DFT results

DFT-r2SCAN predicts that H6InO6Y in P-6, hexagonal (remark: doubtful: it includes the strain energy of another functional's geometry) has a formation energy referenced to the P63/m phases of YH3O3 and InH3O3 of 19.33 meV per atom.